Crystal & Space group & Case & Theory & Remark & Result \\
\hline
Bi₆MoO₁₂ & R-3 & substitutional phosphorus impurity at the oxygen site (next to 2 Bi), 1 in 24 & DD-r2SCANH & - & M_tot per cell 1 Bohr magnetons; largest single-site spin moment (m_max) 0.522 Bohr magnetons \\
RbTe & Pbam & neutral tellurium vacancy, 32-atom cell & PBEsol & - & largest displacement of a host atom 0.322 Å \\
LaB₂C & R-3m & - & LDA & doubtful: it includes the strain energy of another functional's geometry & formation energy per atom -0.45 eV atom⁻¹ \\
MnFe3 & P4/mmm & (110) surface, 7.8 Å film & PBEsol & - & D(E) averaged from about 0.2 eV below to about 0.2 eV above EF 1.179 states/eV per atom; degree of spin polarisation around EF 18.56 %; largest single-site spin moment (m_max) 2.467 Bohr magnetons \\
Ti₄Mo₄C₃N₅ & P3m1 & substitutional boron impurity at the nitrogen site (site 3 of 5), 6.67% B & r²SCAN & - & unit-cell parameter a 2.937 Å; c lattice constant 21.82 Å; average nearest-neighbor distance at the 6-coordinate dopant site 2.181 Å; ΔV/V (per-atom volumes) 0.823 % \\
MnGaGe & P4/nmm & substitutional titanium impurity at the manganese site, 1 in 8 & r²SCAN & - & D(E) averaged from about 0.4 eV below to about 0.4 eV above EF 0.377 states/eV per atom; degree of spin polarisation around EF 19.27 %; M_tot per cell 16.5 Bohr magnetons; largest single-site spin moment (m_max) 2.744 Bohr magnetons \\
YNi5B2 & Immm & - & r²SCAN & - & D(E) averaged from about 0.4 eV below to about 0.4 eV above EF 0.505 states/eV per atom \\
CsBeF₃ & P2₁2₁2₁ & - & PET-MAD-S 1.6 (machine-learned potential) & doubtful; without LO-TO splitting & highest optical phonon frequency at Γ 920 cm⁻¹ \\
Ni₂AgAl₃ & P3m1 & neutral nickel-on-silver antisite defect, 24-atom cell & optB86b-vdW & - & D(E) averaged from about 0.4 eV below to about 0.4 eV above EF 0.522 states/eV per atom \\
TiMoSi(001) slab & Pnma & 8.0 Å film & HISS & - & calculated band-gap energy 0.00 eV \\
Mo₄AlGeC₂ & P-6m2 & - & LAK & - & D(E) averaged from about 0.4 eV below to about 0.4 eV above EF 0.549 states/eV per atom \\
Rb₂CaBr₄ & C2/m & - & PBEsol & - & harmonic average of the effective mass of holes over crystal directions 1.048 m0; G_Hill 8.59 GPa; aggregate Young's modulus Y (VRH) 21.66 GPa; Voigt-Reuss-Hill Poisson ratio ν_VRH 0.261; polycrystalline P-wave velocity 2.690 km/s \\